Simulation summary

compound & space group & functional & result \\
\hline
Sr2NiSbO6 & I4/m & r2SCAN+U & maximum on-site magnetic moment 1.15 μ_B; saturation magnetic polarisation Js 0.10 T; energy of the lowest non-ferromagnetic order relative to the ferromagnetic state 10 meV per magnetic atom \\
CaNiTi2O6 (calcium nickel titanium oxide) & R3 & r2SCAN+U & D_calc 4.38 g/cm^3 \\
CaSi5P5F2 & R3m & r2SCAN+rVV10 & D_calc 2.50 g/cm^3; formation energy with respect to competing phases 34 meV/atom; cohesion energy 4.61 eV per atom \\
Rb2ZnTe2 & Ibam & r2SCAN & volume per atom 39.1 Å³ per atom \\